MoCl adsorbed on the Mo(110) surface precovered with 10.7 × 10^14 O atoms/cm², lateral cell area: 1.12 nm² by r2SCAN+rVV10//rev-vdW-DF2 (remark: the same calculation in rev-vdW-DF2 missed its lab check on clean surfaces; the layer rearranges into a higher form than its reference, and a lower one may exist; the layer has a lower arrangement that the search missed) -> formation energy (against Mo(s), HCl(g) and H2(g)) -0.13 eV, change in adsorption energy from the clean surface (positive if weaker) 0.68 eV
substitutional Cl on the O site in amorphous In-Zn-O (In:Zn = 1:3), O site, originally CN = 4 with r(O–Zn) = 1.92, 2.15 Å and r(O–In) = 2.17, 2.43 Å, EC − EF = 0, w.r.t. ½Cl2 and ½O2 by HSE06 (relaxed in HSE06) (remark: a learned potential made the glass; not checked against measurements; one site in one model) -> formation energy (charge +1) 1.58 eV
atomic H adsorbed on Rh(111) precovered with 12.7 H per nm², 1.57 nm² cell by r2SCAN+rVV10//rev-vdW-DF2 (remark: the same calculation in rev-vdW-DF2 missed its lab check on clean surfaces; the slab's lower magnetic state isn't used) -> formation energy (against H2(g)) -0.59 eV
cyclo[CCCH2CH2CCHCH2CH] adsorbed on Ir(111) by rev-vdW-DF2 (remark: this method missed its lab check) -> formation energy (against CH4(g) and H2(g)) 6.54 eV
atomic N adsorbed on Si-terminated tetragonal WSi2(112) by RPBE//rev-vdW-DF2 (remark: the same calculation in rev-vdW-DF2 missed its lab check) -> formation energy (against NH3(g) and H2(g)) 0.26 eV
substitutional N on the O site in amorphous In-Zn-O (In:Zn = 5:1), O site, originally CN = 3 with r(O–Zn) = 1.87, 1.91 Å and r(O–In) = 2.03 Å, EC − EF = 0, w.r.t. ½N2 and ½O2 by DFT (r2SCAN) (remark: a learned potential made the glass; not checked against measurements, and a related check on crystals missed; one site in one model; in a larger cell the conduction band may take its electrons) -> formation energy (charge -1) 4.75 eV
Ti replacing Hf near the interface of an amorphous HfO2 layer on amorphous SiO2, 0.4 Å into the amorphous HfO2 from interface 2, at a site bonded to 7 O, Fermi level at the VBM of amorphous HfO2, against hcp Ti and hcp Hf by hybrid DFT (HSE06) (remark: one site in one model; not converged with the cell's size; a hybrid's energy for a metal is a doubtful reference; not checked against measurements) -> formation energy (charge -1) 4.75 eV
Ru(chd)(CO)2 adsorbed on Ru(10-11), chd: 1,3-cyclohexadiene by r2SCAN+rVV10//rev-vdW-DF2 (remark: the same calculation in rev-vdW-DF2 missed its lab check; some starts fell apart, so it may be short-lived) -> formation energy (against Ru(s), CH4(g), H2O(g) and H2(g)) 7.13 eV
SiF2CH3 adsorbed on Ni-terminated δ-Ni2Si(100) (axes b < a < c) by r2SCAN+rVV10//rev-vdW-DF2 (remark: the same calculation in rev-vdW-DF2 missed its lab check) -> formation energy (against CH4(g), SiH4(g), HF(g) and H2(g)) -3.70 eV
near-interface C_Si in SiO2/4H-SiC (polar faces), 6.4 Å into the 4H-SiC from interface 2, the C face, (000-1), of 4H-SiC against SiO2, at a site bonded to 4 C, Fermi level at the VBM of 4H-SiC, against graphite and Si by HISS (remark: one site in one model; not checked against measurements) -> formation energy (charge 0) 4.14 eV
CH3C(CH2)(CH3)N/W(110) adsorption system by r2SCAN+rVV10//rev-vdW-DF2 (remark: the same calculation in rev-vdW-DF2 missed its lab check) -> formation energy (against CH4(g), NH3(g) and H2(g)) 1.11 eV
interstitial O in amorphous In-Ga oxide (In:Ga = 2:1), at a site where it rests at charge 0 as a peroxide ion, with O bonded to Ga at 2.02 Å, Ga at 2.02 Å, In at 2.30 Å, and O bonded to In at 2.20 Å, In at 2.21 Å, Fermi level at the conduction band minimum, against ½O2 by HSE06 (relaxed in HSE06) (remark: a learned potential made the glass; not checked against measurements, and a related check on crystals missed; one site in one model) -> formation energy (charge 0) 0.91 eV, formation energy (charge -1) 0.61 eV, formation energy (charge -2) -0.60 eV
TaNCl* on the N-terminated ε-TaN(10-11) surface by r2SCAN+rVV10//rev-vdW-DF2 (remark: the same calculation in rev-vdW-DF2 missed its lab check) -> formation energy (against Ta(s), HCl(g), NH3(g) and H2(g)) -3.18 eV
F on O's site in amorphous In-Ga oxide (In:Ga = 1:2), at an O site originally bonded to Ga at 1.85 Å, In at 2.12 Å, In at 2.19 Å, Ga at 2.21 Å, Fermi level at the conduction band minimum, against ½F2 and ½O2 by HSE06 (relaxed in HSE06) (remark: a learned potential made the glass; not checked against measurements; one site in one model) -> formation energy (charge +1) -0.21 eV
NH adsorbed on Al/Ni-terminated NiAl(110) precovered with 10.7 O per nm², 0.94 nm² cell by r2SCAN+rVV10//rev-vdW-DF2 (remark: the same calculation in rev-vdW-DF2 missed its lab check on clean surfaces; the surface itself rearranges; the layer rearranges into a higher form than its reference, and a lower one may exist) -> formation energy (against NH3(g) and H2(g)) -0.29 eV, change in adsorption energy from the clean surface (positive if weaker) 0.06 eV
an O vacancy near the interface of Si4O5N2 on Si(001), 2.7 Å into the amorphous Si4O5N2 from interface 2, at a site bonded to 2 Si, Fermi level at the VBM of Si, against O2 molecules by hybrid DFT (HSE06) (remark: one site in one model; a lower state of another sort isn't counted; not checked against measurements) -> formation energy (charge +2) 6.84 eV